Q: What does PW6B95-D3(BJ)//ωB97X-D3(BJ) give for an intermediate of the gas-phase ligand exchange Cu(Me-amd) + BH3 → CuH + BH2N(C(CH3)(NCH3))(CH3) (singlet, with both the old and the new bonds; Me-amd: N,N'-dimethylacetamidinate) (remark: not checked against measurements)?
A: The enthalpy at 298 K relative to the separated reactants is -266.4 kJ/mol.

Q: What does rev-vdW-DF2 give for an ordered monolayer of the silanetriol C11H26O4Si (O-H* + R-Si(OH)3 → O-Si(OH)2R* + H2O, R = 11-hydroxyundecyl) on α-cristobalite SiO2(101) (4.9 single silanols/nm²) (coverage 2.45 molecules nm⁻², 1 per surface cell) (remark: this kind of calculation missed its lab check; the silanes aren't cross-linked)?
A: The monolayer thickness (from the uncoated surface's top atom to the molecules', not counting H) is 8.3 Å.

Q: What does rev-vdW-DF2 give for Co(Me-amd)2 adsorbed on Co/Si-terminated CoSi(100) (Me-amd: N,N'-dimethylacetamidinate)?
A: The shortest bond from adsorbate Co to surface Si is 2.21 Å, the shortest bond from adsorbate Co to surface Co is 2.49 Å, the shortest bond from adsorbate N to surface Co is 1.96 Å, the shortest bond from adsorbate N to surface Si is 1.87 Å, the longest Co-N bond length within the adsorbate is 2.18 Å and the longest C-N bond length within the adsorbate is 1.48 Å.

Task: estimate the RPBE//rev-vdW-DF2 result for the surface reaction [W((CH3)3CN)(N(CH3)2)]_ad → [W(N(CH3)2)]_ad + [(CH3)3CN]_ad on the (110) facet of W (remark: this method puts whole depositions too far uphill).
Answer: reaction energy (each species adsorbed separately) 0.27 eV

Q: What does r²SCAN with spin–orbit coupling give for RuAl2 [I4/mmm] (r²SCAN geometry) (remark: its Fermi surface is small, so slight doping could change this greatly; it has a gap, or nearly one, in some functional, so may be no metal)?
A: The ballistic conductance per area (across the (001) plane) is 0.0202 ×10¹⁵ S/m², the ballistic conductance per area (across the (100) plane) is 0.0165 ×10¹⁵ S/m², the ballistic conductance per area (across the (110) plane) is 0.0163 ×10¹⁵ S/m², the ballistic conductance per area (across the (101) plane) is 0.0170 ×10¹⁵ S/m² and the ballistic conductance per area (across the (111) plane) is 0.0166 ×10¹⁵ S/m².

Q: What does scalar-relativistic r²SCAN give for a single gas-phase pair of neutral He and Pb atoms (best candidate found for the electronic ground state)?
A: The highest occupied orbital energy (0.8 Å apart) is -5.47 eV, the highest occupied orbital energy (0.9 Å apart) is -5.17 eV, the highest occupied orbital energy (1 Å apart) is -4.92 eV, the highest occupied orbital energy (1.1 Å apart) is -4.73 eV, the highest occupied orbital energy (1.2 Å apart) is -4.59 eV and the highest occupied orbital energy (1.3 Å apart) is -4.47 eV.

Task: estimate the a mean-field microkinetic model on optB88-vdW//rev-vdW-DF2 (worse than guessing on published processes) result for Al3Ta growth by thermal ALD on the aluminum-terminated (110) surface of Al3Ta with Ta((CH3)3CN)(N(CH3)2)3 as the first precursor and Al(C2H5)3 as the second (doses: 10 Pa for 2 s then 100 Pa for 10 s, with 5 s purges) (remark: this model missed its lab check; growth from the precursor alone may be false; the model has no sink for the precursor's carbon, so any that stays limits growth; no growth of Al3Ta, with solid AlN favoured; that may be false, as this functional puts deposition too far uphill; the co-reactant alone keeps depositing its own metal; not yet steady).
Answer: net Al growth per cycle (200 °C) 0.013 atoms/nm² and net Ta growth per cycle (200 °C) 0.00 atoms/nm²

Q: What does RPBE//rev-vdW-DF2 give for Al(iPr-amd)(CH3) adsorbed on Cu(111) (iPr-amd: N,N'-diisopropylacetamidinate) (remark: the same calculation in rev-vdW-DF2 missed its lab check)?
A: The formation energy (against Al(s), CH4(g), NH3(g) and H2(g)) is 8.23 eV.

Q: What does transition-state theory on rev-vdW-DF2//r²SCAN+rVV10 give for the reaction Hf(NMe2)4 → Hf(NMe2)3* + NMe2* (Hf(NMe2)4 = tetrakis(dimethylamido)hafnium) at a full inhibitor layer of 3-hexyne (bound by hexyne → C6H9* + ½ H2; 3.0 per nm²) on bare Pt(111) (1.67 nm² cell, gas at 10 Pa) (remark: not checked against measurements; from a constrained structure, not a true saddle; the final products' energy is unknown; with estimated vibrations)?
A: The log10 of the net rate per site in s⁻¹, ignoring competing reactions (150 °C) is -55.5, the log10 of the net rate per site in s⁻¹, ignoring competing reactions (250 °C) is -46.3 and the log10 of the net rate per site in s⁻¹, ignoring competing reactions (350 °C) is -40.1.

Task: estimate the rev-vdW-DF2//r²SCAN+rVV10 result for SiMe4 adsorbed on hydroxylated monoclinic HfO2(-111), with 2.3 terminal OH and 2.3 bridging OH per nm² (undissociated, 0.76 molecules/nm²) (remark: not checked against measurements).
Answer: adsorption energy (negative if bound) -0.50 eV

Task: estimate the rev-vdW-DF2//r²SCAN+rVV10 result for an inhibitor layer of bis(dimethylamino)dimethylsilane (bound by SiMe2(NMe2)2 + H* → SiC4H12N* + C2H7N) on amorphous Al2O3 film surface with an areal OH density of 7.2/nm² (1.11 nm² supercell) (remark: r2SCAN+rVV10 missed its lab check on layers' densities and losses; one patch of a glass that a learned potential made; the full layer is bonded otherwise than a lone molecule; the slab has a lower form).
Answer: reaction energy per added molecule (from 0.9 to 1.8 per nm²) -1.18 eV and reaction energy per added molecule (from 1.8 to 2.7 per nm²) -0.35 eV

Task: estimate the PBE0-D3(BJ) on r²SCAN+rVV10 geometries result for one triplet O2 molecule in amorphous phase of HfSiO4 (at the bottleneck of one cell, ring of 2 Hf, 6 Si and 8 O atoms, centered 1.45 Å from the nearest atom of the unperturbed glass, shortest contact O–O 2.42 Å) (remark: not checked against measurements; a learned potential made the glass; bonds of the glass change; the search can miss sites where the gas takes an electron or reacts).
Answer: barrier to permeation (highest point of the easiest path through the glass, relative to the free gas) 0.98 eV and barrier to diffusion (highest point of the easiest path through the glass, relative to the lowest site) 1.22 eV

Q: What does HSE06 on r²SCAN geometries give for an O atom (neighbours Zn at 1.86 Å (which has 2 O), Zn at 2.00 Å (4 O), Zn at 2.01 Å (4 O), Zn at 2.04 Å (4 O); 2.8 Å from the defect) at an O vacancy (charge +1; the missing O was bonded to 1 Ga and 2 Zn; nearest metals Zn at 1.8 Å, Ga at 1.8 Å, Zn at 2.3 Å, Zn at 2.6 Å and Zn at 3.2 Å) in InGaZnO4 (amorphous) (remark: not checked against measurements; a learned potential made the glass; it may ionize in a larger cell; this form is never the stable one in HSE06)?
A: The isotropic ¹⁷O hyperfine coupling is -42.7 MHz, the principal ¹⁷O hyperfine value (smallest in size) is -29.5 MHz, the principal ¹⁷O hyperfine value (middle in size) is -30.1 MHz and the principal ¹⁷O hyperfine value (largest in size) is -68.4 MHz.

Task: estimate the ωB97X-D3(BJ) result for gaseous Sb(NMe2) (name: (dimethylamido)antimony) (remark: a ground state's spin is unsure).
Answer: zero-point energy 2.218 eV

Q: What does r²SCAN with spin–orbit coupling give for FeB-type hafnium monosilicide (r2SCAN-optimized geometry with lattice parameters b < c < a)?
A: The ballistic conductance per area (across the (001) plane) is 0.162 ×10¹⁵ S/m², the ballistic conductance per area (across the (100) plane) is 0.188 ×10¹⁵ S/m², the ballistic conductance per area (across the (010) plane) is 0.203 ×10¹⁵ S/m², the ballistic conductance per area (across the (110) plane) is 0.197 ×10¹⁵ S/m², the ballistic conductance per area (across the (101) plane) is 0.175 ×10¹⁵ S/m² and the ballistic conductance per area (across the (011) plane) is 0.194 ×10¹⁵ S/m².

Q: What does DFT (r2SCAN) give for N at the coincidence interface of Ir(111) with bcc Ta(110) (one solute atom per 0.77 nm², matched at 6:5 surface cells, rotated by 19.5°, Ta strained by 0.8% and -1.3%) (remark: not checked against measurements; an idealized interface, with no sites tried inside the Ta; the conductor would break within itself first)?
A: The free-surface segregation energy from an interstitial site in bulk Ir (negative if bound) (solute on the Ta fracture surface) is -6.09 eV.

Q: What does optB88-vdW//rev-vdW-DF2 give for CH2OH on Mo(111) (remark: the same calculation in rev-vdW-DF2 missed its lab check)?
A: The formation energy (against CH4(g), H2O(g) and H2(g)) is 0.49 eV.

Task: estimate the HSE06 (relaxed in HSE06) result for the V_O-2H complex in a-InGaZnO with In:Ga:Zn = 10:1:1 (site average) (remark: a learned potential made the glass; not checked against measurements; the RPA puts such levels lower in energy).
Answer: transition level below conduction band (+2/0) -1.00 eV and transition level below conduction band (+2/0, after any downhill hop at each charge) -0.88 eV

Q: What does DFT (PBEsol) give for wz-AlN:Zn,Ti with 16.7% Zn and 16.7% Ti as percentages of all cation sites ((0001) thin film under -1% biaxial strain, one quasirandom Al32Zn8Ti8N48 supercell) (remark: not checked against measurements)?
A: The static permittivity perpendicular to c (at fixed strain) is 10.43 and the static permittivity along c (at fixed strain) is 12.76.

Task: estimate the scalar-relativistic r²SCAN result for a single gas-phase pair of neutral Mg and Nb atoms (lowest-lying state found, unrestricted orbitals).
Answer: expectation value of S² (0.5 Å apart) 3.76, expectation value of S² (0.6 Å apart) 0.81, expectation value of S² (0.7 Å apart) 0.79, expectation value of S² (0.8 Å apart) 0.78, expectation value of S² (0.9 Å apart) 0.76 and expectation value of S² (1 Å apart) 3.82

Task: estimate the r²SCAN ΔSCF on r²SCAN+rVV10 geometries result for a surface Al atom (bonded to 6 Ru and 3 Al, and to C of the adsorbate; level with the adsorbate-free surface's top heavy atom) beside reacted CF (split into C (on Al and Ru) and F (on Al and Ru)) on clean (110)-oriented RuAl surface (adsorbed at an areal density of 1.00/nm²) (remark: its lab check passed, but had no case like this; its calibration, in a metal, may not carry over; other products may be lower).
Answer: core-level Al 2p3/2 binding energy (from the Fermi level, calibrated to one measured line) 72.15 eV

Task: estimate the HSE06 on r²SCAN+rVV10 geometries result for a rhombohedral-stacked WSe2 bilayer in the AbA BcB configuration (stacking listed bottom to top, anions in uppercase) (remark: not checked against measurements).
Answer: theoretical band gap 1.9 eV

Task: estimate the DD-r²SCAN result for the (Si(Ga) + V(As)) complex in zinc-blende gallium monoarsenide (net magnetization 0 μB (q = 0), 1 μB (q = -1)) (remark: the same atoms are lower as another defect; other motions may carry the capture; such barriers missed their lab check, and real ones can be far lower).
Answer: Marcus capture barrier (hole capture at charge -1) 0.26 eV

Task: estimate the DFT (r2SCAN) result for Cr(C) in 4H-carborundum (chromium shifted off the quasicubic carbon position in the 4H phase, akin to an interstitial with an adjacent vacancy, net charge +1, 3 unpaired electrons).
Answer: distance from Cr to C (the nearest C among the neighbors of Cr and of its starting site) 2.15 Å, stretching force constant between Cr and C (the nearest C among the neighbors of Cr and of its starting site) 6.1 eV/Å², distance from Cr to C (the 2nd to 3rd nearest C among the neighbors of Cr and of its starting site) 2.16 Å, stretching force constant between Cr and C (the 2nd to 3rd nearest C among the neighbors of Cr and of its starting site) 5.7 eV/Å², distance from Cr to Si (the 3 nearest Si among the neighbors of Cr and of its starting site) 2.19 Å and stretching force constant between Cr and Si (the 3 nearest Si among the neighbors of Cr and of its starting site) 13.9 eV/Å²